Computed values

Si: the Si(001) surface with 1 Sb, 1 Si and 3 H added, structure 951dc2 by PBEsol => relative energy (starting structure = 0) -0.27 eV